Calculated properties

rev-vdW-DF2 gives an ordered monolayer of the phosphonic acid C6H7O3P (R-PO(OH)2 → RPO3* + H2, R = phenyl) on clean Ru(0001) (remark: this kind of calculation missed its lab check) a surface density that minimises the energy per adsorbed molecule (3.17, 3.97 and 4.54 compared) of 3.97 molecules/nm².

r2SCAN+rVV10 on rev-vdW-DF2 geometries gives an ordered monolayer of the alcohol C8H18O (R-OH → RO* + H*, R = octyl, H* on a surface anion) on HfO$_{2}$(001) (monoclinic, clean surface) (remark: this kind of calculation missed its lab check) a more stable of the coverages 2.53 and 3.79 by energy per molecule of 2.53 molecules/nm².

r2SCAN+rVV10 on rev-vdW-DF2 geometries predicts that an ordered monolayer of the phosphonic acid C10H6F17O3P (R-PO(OH)2 → RPO3H* + H*, R = 1H,1H,2H,2H-perfluorodecyl, H* on a surface anion) on bare monoclinic ZrO2(-111) (remark: this kind of calculation missed its lab check; at one density or more, protons moved, so the layer isn't quite the equation's product) has a more stable of the coverages 2.25 and 3.38 by energy per molecule of 2.25 molecules/nm².

rev-vdW-DF2 predicts that an ordered monolayer of the thiol C6H6S (R-SH → RS* + H*, R = phenyl, H* on a surface anion) on bare monoclinic WO3(001) (remark: this kind of calculation missed its lab check; at one density or more, protons moved, so the layer isn't quite the equation's product) has a more stable of the coverages 1.84 and 3.69 by energy per molecule of 3.69 molecules/nm².

BEEF-vdW on rev-vdW-DF2 geometries predicts that an ordered monolayer of the thiol C6H5F9S (R-SH → RS* + ½ H2, R = 1H,1H,2H,2H-perfluorohexyl) on clean Cu(111) (remark: this kind of calculation missed its lab check; without the metal adatoms that real thiolates bind) has a surface density that minimises the energy per adsorbed molecule (2.6, 3.04 and 3.64 compared) of 3.04 molecules/nm².

rev-vdW-DF2 gives an ordered monolayer of the phosphonic acid C18H39O3P (R-PO(OH)2 → RPO3H* + ½ H2, R = octadecyl) on clean Mo(110) (remark: this kind of calculation missed its lab check) a surface density that minimises the energy per adsorbed molecule (3.58, 4.09 and 4.77 compared) of 4.77 molecules/nm².

optB88-vdW on rev-vdW-DF2 geometries predicts that an ordered monolayer of the alcohol C12H26O (R-OH → RO* + H*, R = dodecyl, H* on a surface anion) on pristine α-Al$_{2}$O$_{3}$(0001) (remark: this kind of calculation missed its lab check) has a surface density that minimises the energy per adsorbed molecule (2.56, 3.41 and 5.11 compared) of 3.41 molecules/nm².

r2SCAN+rVV10 on rev-vdW-DF2 geometries gives an ordered monolayer of the thiol C4H10S (R-SH → RS* + ½ H2, R = butyl) on clean Au(111) (remark: this kind of calculation missed its lab check; without the metal adatoms that real thiolates bind; without the herringbone reconstruction) a surface density that minimises the energy per adsorbed molecule (3.92, 4.58 and 5.49 compared) of 3.92 molecules/nm².

r2SCAN+rVV10 on rev-vdW-DF2 geometries gives an ordered monolayer of the amine C6H7N (R-NH2 → RNH2*, R = phenyl) on bare (111) surface of Cu$_{2}$O (remark: this kind of calculation missed its lab check; a non-stoichiometric surface may be more stable; at one density or more, not every molecule is bonded to the surface; at one density or more, includes a rearrangement of the surface) a more stable of the coverages 3.23 and 4.84 by energy per molecule of 3.23 molecules/nm².

optB88-vdW on rev-vdW-DF2 geometries predicts that an ordered monolayer of the amine C4H11N (R-NH2 → RNH2*, R = butyl) on clean Co(0001) (remark: this kind of calculation missed its lab check) has a surface density that minimises the energy per adsorbed molecule (3.81, 4.76 and 5.44 compared) of 3.81 molecules/nm².

rev-vdW-DF2 gives an ordered monolayer of the aminosilane C22H49NSi (O-H* + R-SiMe2(NMe2) → O-SiMe2R* + HNMe2, R = octadecyl) on α-quartz SiO$_{2}$(0001) surface with a geminal silanol density of 9.7 nm⁻² (remark: this kind of calculation missed its lab check) a surface density that minimises the energy per adsorbed molecule (1.95, 2.44 and 3.25 compared) of 1.95 molecules/nm².

BEEF-vdW on rev-vdW-DF2 geometries predicts that an ordered monolayer of the thiol C11H22S (R-SH → RS* + ½ H2, R = undec-10-enyl) on clean W(110) (remark: this kind of calculation missed its lab check) has a surface density that minimises the energy per adsorbed molecule (3.54, 4.04 and 4.72 compared) of 3.54 molecules/nm².

rev-vdW-DF2 predicts that an ordered monolayer of the phosphonic acid C12H27O3P (R-PO(OH)2 → RPO3H* + H*, R = dodecyl, H* on a surface anion) on bare wurtzite ZnO(10-10) (remark: this kind of calculation missed its lab check; at one density or more, a proton has passed between the heads, so the equation gives their average form; at one density or more, protons moved, so the layer isn't quite the equation's product) has a surface density that minimises the energy per adsorbed molecule (2.39, 2.98 and 3.98 compared) of 2.39 molecules/nm².

BEEF-vdW on rev-vdW-DF2 geometries predicts that an ordered monolayer of the phosphonic acid C18H39O3P (R-PO(OH)2 → RPO3* + H2, R = octadecyl) on bare (100) surface of TiN (remark: this kind of calculation missed its lab check; at one density or more, includes a rearrangement of the surface) has a surface density that minimises the energy per adsorbed molecule (3.2, 3.74 and 4.48 compared) of 3.20 molecules/nm².

r2SCAN+rVV10 on rev-vdW-DF2 geometries predicts that an ordered monolayer of the phosphonic acid C10H6F17O3P (R-PO(OH)2 → RPO3H* + ½ H2, R = 1H,1H,2H,2H-perfluorodecyl) on clean Ta(110) (remark: this kind of calculation missed its lab check) has a surface density that minimises the energy per adsorbed molecule (2.61, 3.26 and 3.72 compared) of 2.61 molecules/nm².

rev-vdW-DF2 gives an ordered monolayer of the thiol C11H24S (R-SH → RS* + ½ H2, R = undecyl) on clean Ag(111) (remark: this kind of calculation missed its lab check; without the metal adatoms that real thiolates bind) a surface density that minimises the energy per adsorbed molecule (3.97, 4.63 and 5.56 compared) of 4.63 molecules/nm².